Computed values

We ran DFT-HSE06 on Pd2TiZr [P4/mmm, no. 123] (-1% (001) biaxial strain) and found that its calculated bandgap energy is 0.00 eV.